Calculated properties

According to DFT (r2SCAN), Mg substituting for Co at the Σ11 (113)[11̄0] symmetric tilt grain boundary in fluorite CoSi₂ (2.13 solute atoms per nm²) has a shortest Mg-Co distance of 2.60 Å, a shortest Mg-Si distance of 2.60 Å and an expansion normal to the boundary, relative to the clean one of -0.05 Å.